At the r2SCAN+rVV10 level, Cs6Br7 (P2/m) shows a V/N of 40 Å³ per atom. At the r2SCAN meta-GGA level, Rb3Ta2As4O12I (P2_1/c) shows a V/N of 20 Å³ per atom. According to r2SCAN meta-GGA, Zr5BSb3 (P6_3/mcm) has a V/N of 20 Å³ per atom. According to r2SCAN meta-GGA, Sc3ZrNbSnB8Bi (P3m1) has a V/N of 13 Å³ per atom. At the r2SCAN+rVV10 level, BaSr2PtBO2N (P4/nmm) shows a V/N of 17 Å³ per atom. At the HSE06+D3 level, BaSrAsF (P21/c) shows a V/N of 27 Å³ per atom. At the r2SCAN meta-GGA level, In2Cr2Ti7N8 (P-3m1) shows a V/N of 11 Å³ per atom. According to r2SCAN+rVV10, ZnAl2SeS3 (Pnma) has a V/N of 22 Å³ per atom.